DFT results

When an O atom (bonded to 2 In and 2 Zn; 3.02 Å from the defect) at an O vacancy (charge +2; the missing O was bonded to 1 In, 1 Ga and 1 Zn; nearest metals Zn at 2.1 Å, Ga at 2.4 Å, In at 2.5 Å, In at 3.0 Å and Zn at 3.0 Å) in amorphous In-Ga-Zn-O (In:Ga:Zn = 4:2:3) is calculated with HSE06 on r²SCAN geometries (remark: such values missed their lab check; a learned potential made the glass; the sign means little, as η is near 1), the quadrupole coupling C_Q of ¹⁷O is -2.61 MHz.
We ran HSE06 on r²SCAN geometries on an O atom (bonded to 2 Ga and 1 Zn at 1.84 to 2.11 Å) in amorphous Ga-Zn oxide (Ga:Zn = 5:1) (defect-free, quenched sample 2) (remark: such values missed their lab check; a learned potential made the glass) and found that its quadrupole coupling C_Q of ¹⁷O is 5.21 MHz.
We ran DFT (r2SCAN) on an O atom (bonded to 2 Ga and 1 Zn; 2.48 Å from the defect) at an O vacancy (charge +2; the missing O was bonded to 2 Ga and 1 Zn; nearest metals Ga at 1.6 Å, Zn at 1.9 Å, Zn at 2.5 Å, Ga at 2.8 Å and Zn at 3.1 Å) in amorphous InGaZnO4 (remark: such values missed their lab check; a learned potential made the glass; includes a lasting rearrangement of the glass) and found that its quadrupole coupling C_Q of ¹⁷O is 4.23 MHz and its field-gradient asymmetry η is 0.88.
When an O atom (bonded to 2 In, 1 Ga and 1 Zn; 3.74 Å from the defect) at interstitial H (charge -1; as a hydroxyl; nearest metals Ga at 2.5 Å, Zn at 2.6 Å, Zn at 2.6 Å, In at 2.6 Å and Zn at 2.7 Å) in amorphous In-Ga-Zn oxide (In:Ga:Zn = 1:1:4) is calculated with DFT (r2SCAN) (remark: such values missed their lab check; a learned potential made the glass; it may ionize in a larger cell; metals trap two of the electrons, and in HSE06 such forms are almost never as stable as charge +1), the quadrupole coupling C_Q of ¹⁷O is 1.96 MHz and the field-gradient asymmetry η is 0.18.
We ran HSE06 on r²SCAN geometries on an O atom (bonded to 1 In and 3 Ga at 1.87 to 2.16 Å) in amorphous In-Ga-Zn-O (In:Ga:Zn = 1:2:1) (non-defective cell, melt-quench realization 1) (remark: such values missed their lab check; a learned potential made the glass) and found that its quadrupole coupling C_Q of ¹⁷O is 2.79 MHz.
When an O atom (bonded to 2 In, 1 Ga and 1 Zn; 3.48 Å from the defect) at interstitial H (charge +1; as a hydroxyl; nearest metals Zn at 2.5 Å, In at 2.7 Å, Zn at 2.7 Å, In at 2.8 Å and Zn at 2.8 Å) in amorphous In-Ga-Zn-O (In:Ga:Zn = 3:1:1) is calculated with LAK on r²SCAN geometries (remark: such values missed their lab check; a learned potential made the glass), the quadrupole coupling C_Q of ¹⁷O is 1.42 MHz.
When an O atom (bonded to 2 In and 2 Zn; 3.65 Å from the defect) at an O vacancy (charge 0; the missing O was bonded to 3 In and 1 Zn; nearest metals In at 1.8 Å, Zn at 1.8 Å, In at 2.2 Å, In at 2.9 Å and Zn at 3.7 Å) in amorphous In-Ga-Zn-O (In:Ga:Zn = 1:1:2) is calculated with HSE06 on r²SCAN geometries (remark: such values missed their lab check; a learned potential made the glass), the quadrupole coupling C_Q of ¹⁷O is -3.12 MHz.
We ran HSE06 on r²SCAN geometries on an O atom (bonded to 2 In and 1 Zn; 3.60 Å from the defect) at interstitial H (charge -1; as H on metal; nearest metals In at 1.9 Å, In at 2.0 Å, In at 2.8 Å, In at 3.1 Å and In at 3.4 Å) in amorphous In-Ga-Zn-O (In:Ga:Zn = 2:2:1) (remark: such values missed their lab check; a learned potential made the glass; usually not the lowest form at this charge) and found that its quadrupole coupling C_Q of ¹⁷O is 6.77 MHz.
When an O atom (bonded to 1 In, 1 Ga and 2 Zn; 2.88 Å from the defect) at an O vacancy (charge 0; the missing O was bonded to 2 In, 1 Ga and 1 Zn; nearest metals Zn at 1.8 Å, In at 1.8 Å, Ga at 2.3 Å, In at 2.6 Å and Zn at 3.3 Å) in amorphous In-Ga-Zn-O (In:Ga:Zn = 1:3:6) is calculated with HSE06 on r²SCAN geometries (remark: such values missed their lab check; a learned potential made the glass; it may ionize in a larger cell), the quadrupole coupling C_Q of ¹⁷O is -2.93 MHz.
When an O atom (bonded to 2 In and 2 Zn; 3.60 Å from the defect) at an O vacancy (charge 0; the missing O was bonded to 3 In; nearest metals In at 1.3 Å, In at 2.2 Å, In at 3.0 Å, Zn at 3.3 Å and In at 3.3 Å) in amorphous In-Ga-Zn-O (In:Ga:Zn = 5:1:6) is calculated with DFT (r2SCAN) (remark: such values missed their lab check; a learned potential made the glass; includes a lasting rearrangement of the glass), the quadrupole coupling C_Q of ¹⁷O is -1.16 MHz and the field-gradient asymmetry η is 0.82.
When an O atom (bonded to 1 In and 3 Zn at 1.93 to 2.45 Å) in amorphous In-Zn mixed oxide with a molar In-to-Zn ratio of 2:1 (non-defective cell, melt-quench realization 1) is calculated with HSE06 on r²SCAN geometries (remark: such values missed their lab check; a learned potential made the glass), the quadrupole coupling C_Q of ¹⁷O is -1.60 MHz.
When an O atom (bonded to 2 In and 1 Ga at 1.80 to 2.13 Å) in amorphous In-Ga oxide (In:Ga = 1:5) (defect-free, quenched sample 2) is calculated with LAK on r²SCAN geometries (remark: such values missed their lab check; a learned potential made the glass), the quadrupole coupling C_Q of ¹⁷O is 5.47 MHz.
When an O atom (neighbours Ga at 1.84 Å (which has 4 O), Zn at 2.01 Å (4 O), In at 2.10 Å (5 O); 2.46 Å from the defect) at an O vacancy (charge +2; the missing O was bonded to 2 In and 1 Zn; nearest metals In at 2.2 Å, Zn at 2.4 Å, In at 2.4 Å, In at 3.1 Å and Zn at 3.2 Å) in amorphous In-Ga-Zn oxide (In:Ga:Zn = 2:1:1) is calculated with LAK on r²SCAN geometries (remark: such values missed their lab check; a learned potential made the glass), the quadrupole coupling C_Q of ¹⁷O is 3.67 MHz and the field-gradient asymmetry η is 0.78.
When an O atom (bonded to 3 In; 3.67 Å from the defect) at interstitial H (charge +1; as a hydroxyl; nearest metals In at 2.6 Å, In at 2.6 Å, In at 2.9 Å, In at 3.0 Å and In at 3.2 Å) in glassy In2O3 is calculated with LAK on r²SCAN geometries (remark: such values missed their lab check; a learned potential made the glass; the sign means little, as η is near 1), the quadrupole coupling C_Q of ¹⁷O is -3.60 MHz.
We ran LAK on r²SCAN geometries on an O atom (bonded to 2 In and 1 Ga; 3.35 Å from the defect) at an O vacancy (charge 0; the missing O was bonded to 1 In and 3 Zn; nearest metals In at 1.7 Å, Zn at 2.0 Å, Zn at 2.3 Å, Zn at 2.5 Å and Zn at 3.4 Å) in amorphous In-Ga-Zn-O (In:Ga:Zn = 3:1:2) (remark: such values missed their lab check; a learned potential made the glass; it may ionize in a larger cell) and found that its quadrupole coupling C_Q of ¹⁷O is 4.59 MHz.
When an O atom (bonded to 2 Ga and 1 Zn at 1.84 to 2.02 Å) in amorphous Ga-Zn mixed oxide with a molar Ga-to-Zn ratio of 1:1 (non-defective cell, melt-quench realization 1) is calculated with LAK on r²SCAN geometries (remark: such values missed their lab check; a learned potential made the glass), the quadrupole coupling C_Q of ¹⁷O is 4.41 MHz.
When an O atom (bonded to 1 In and 2 Ga; 3.67 Å from the defect) at an O vacancy (charge +2; the missing O was bonded to 2 In and 1 Ga; nearest metals In at 2.1 Å, Ga at 2.5 Å, In at 2.6 Å, In at 3.2 Å and In at 3.3 Å) in amorphous In-Ga mixed oxide with a molar In-to-Ga ratio of 1:1 is calculated with LAK on r²SCAN geometries (remark: such values missed their lab check; a learned potential made the glass; includes a lasting rearrangement of the glass), the quadrupole coupling C_Q of ¹⁷O is 6.34 MHz.
We ran DFT (r2SCAN) on an O atom (bonded to 4 Zn; 3.17 Å from the defect) at an O vacancy (charge 0; the missing O was bonded to 1 Ga and 2 Zn; nearest metals Ga at 1.6 Å, Zn at 1.7 Å, Zn at 2.4 Å, Zn at 2.8 Å and Zn at 2.8 Å) in amorphous Ga-Zn mixed oxide with a molar Ga-to-Zn ratio of 1:5 (remark: such values missed their lab check; a learned potential made the glass) and found that its quadrupole coupling C_Q of ¹⁷O is -2.54 MHz and its field-gradient asymmetry η is 0.56.
We ran HSE06 on r²SCAN geometries on an O atom (bonded to 2 In and 1 Zn; 3.25 Å from the defect) at an O vacancy (charge 0; the missing O was bonded to 2 In and 2 Ga; nearest metals In at 2.1 Å, In at 2.1 Å, Ga at 2.1 Å, Ga at 2.4 Å and In at 3.5 Å) in amorphous In-Ga-Zn-O (In:Ga:Zn = 3:2:1) (remark: such values missed their lab check; a learned potential made the glass) and found that its quadrupole coupling C_Q of ¹⁷O is 4.46 MHz.
When an O atom (bonded to 3 Ga at 1.84 to 1.91 Å) in amorphous In-Ga-Zn oxide (In:Ga:Zn = 1:4:1) (defect-free, quenched sample 2) is calculated with LAK on r²SCAN geometries (remark: such values missed their lab check; a learned potential made the glass), the quadrupole coupling C_Q of ¹⁷O is 5.27 MHz.
We ran DFT (r2SCAN) on an O atom (of a hydroxyl; neighbours Zn at 1.96 Å (which has 4 O), In at 2.10 Å (5 O); H at 0.975 Å; 0.97 Å from the defect) at interstitial H (charge -1; as a hydroxyl; nearest metals Zn at 2.4 Å, Zn at 2.5 Å, In at 2.5 Å, In at 2.9 Å and In at 3.3 Å) in amorphous In-Ga-Zn-O (In:Ga:Zn = 5:1:3) (remark: such values missed their lab check; a learned potential made the glass; it may ionize in a larger cell; metals trap two of the electrons, and in HSE06 such forms are almost never as stable as charge +1; includes a lasting rearrangement of the glass) and found that its quadrupole coupling C_Q of ¹⁷O is -6.47 MHz and its field-gradient asymmetry η is 0.56.
We ran DFT (r2SCAN) on an O atom (bonded to 4 In; 2.66 Å from the defect) at interstitial H (charge -1; as a hydroxyl; nearest metals In at 2.5 Å, In at 2.6 Å, In at 2.6 Å, In at 2.7 Å and In at 3.0 Å) in amorphous In-Zn oxide (In:Zn = 5:1) (remark: such values missed their lab check; a learned potential made the glass; it may ionize in a larger cell; metals trap two of the electrons, and in HSE06 such forms are almost never as stable as charge +1; includes a lasting rearrangement of the glass) and found that its quadrupole coupling C_Q of ¹⁷O is -2.47 MHz and its field-gradient asymmetry η is 0.52.
We ran r²SCAN with semicore states on an O atom (bonded to 2 In and 1 Ga at 1.85 to 2.25 Å) in amorphous In-Ga mixed oxide with a molar In-to-Ga ratio of 3:1 (non-defective cell, melt-quench realization 3) (remark: such values missed their lab check; a learned potential made the glass; the sign means little, as η is near 1) and found that its quadrupole coupling C_Q of ¹⁷O is -3.27 MHz.
We ran LAK on r²SCAN geometries on an O atom (neighbours Ga at 1.81 Å (which has 4 O), Zn at 1.97 Å (4 O), Zn at 2.00 Å (4 O); 2.54 Å from the defect) at interstitial H (charge -1; as H on metal; nearest metals Ga at 1.5 Å, Zn at 2.2 Å, Zn at 2.3 Å, Zn at 2.9 Å and Zn at 3.4 Å) in amorphous Ga-Zn oxide (Ga:Zn = 1:2) (remark: such values missed their lab check; a learned potential made the glass; usually not the lowest form at this charge) and found that its quadrupole coupling C_Q of ¹⁷O is -3.99 MHz and its field-gradient asymmetry η is 0.78.
We ran HSE06 on r²SCAN geometries on an O atom (bonded to 3 In and 1 Ga; 3.05 Å from the defect) at an O vacancy (charge +2; the missing O was bonded to 3 In and 1 Ga; nearest metals Ga at 2.1 Å, In at 2.2 Å, In at 2.6 Å, In at 2.6 Å and Ga at 3.3 Å) in amorphous In-Ga mixed oxide with a molar In-to-Ga ratio of 2:1 (remark: such values missed their lab check; a learned potential made the glass) and found that its quadrupole coupling C_Q of ¹⁷O is 4.18 MHz.
When an O atom (bonded to 3 Ga; 3.47 Å from the defect) at interstitial H (charge -1; as H on metal; nearest metals Ga at 1.5 Å, Ga at 2.3 Å, Ga at 3.0 Å, Ga at 3.4 Å and Ga at 3.5 Å) in glassy Ga2O3 is calculated with DFT (r2SCAN) (remark: such values missed their lab check; a learned potential made the glass; usually not the lowest form at this charge; includes a lasting rearrangement of the glass), the quadrupole coupling C_Q of ¹⁷O is 6.11 MHz and the field-gradient asymmetry η is 0.43.
When an O atom (bonded to 1 In and 2 Ga; 3.38 Å from the defect) at interstitial H (charge +1; as a hydroxyl; nearest metals Ga at 2.5 Å, Zn at 2.7 Å, In at 2.8 Å, Ga at 3.4 Å and Ga at 3.4 Å) in amorphous In-Ga-Zn-O (In:Ga:Zn = 1:3:2) is calculated with DFT (r2SCAN) (remark: such values missed their lab check; a learned potential made the glass), the quadrupole coupling C_Q of ¹⁷O is 5.69 MHz and the field-gradient asymmetry η is 0.43.
We ran HSE06 on r²SCAN geometries on an O atom (bonded to 2 In and 1 Ga; 2.48 Å from the defect) at an O vacancy holding one H (charge +1; as H on metal; the missing O was bonded to 2 In, 1 Ga and 1 Zn; nearest metals Ga at 2.0 Å, Zn at 2.2 Å, In at 2.4 Å, In at 2.6 Å and In at 2.8 Å) in amorphous In-Ga-Zn-O (In:Ga:Zn = 4:1:1) (remark: such values missed their lab check; a learned potential made the glass) and found that its quadrupole coupling C_Q of ¹⁷O is 6.12 MHz.
When an O atom (bonded to 4 In; 3.61 Å from the defect) at an O vacancy (charge 0; the missing O was bonded to 3 In; nearest metals In at 1.8 Å, In at 1.8 Å, In at 3.0 Å, In at 3.2 Å and In at 3.5 Å) in amorphous In-Ga-Zn oxide (In:Ga:Zn = 10:1:1) is calculated with LAK on r²SCAN geometries (remark: such values missed their lab check; a learned potential made the glass), the quadrupole coupling C_Q of ¹⁷O is 2.99 MHz.
We ran HSE06 on r²SCAN geometries on an O atom (bonded to 2 In and 2 Ga; 2.61 Å from the defect) at interstitial H (charge -1; as H on metal; nearest metals Ga at 1.8 Å, In at 1.9 Å, In at 2.7 Å, Ga at 2.9 Å and Ga at 3.4 Å) in amorphous In-Ga oxide (In:Ga = 1:2) (remark: such values missed their lab check; a learned potential made the glass; usually not the lowest form at this charge) and found that its quadrupole coupling C_Q of ¹⁷O is -2.16 MHz.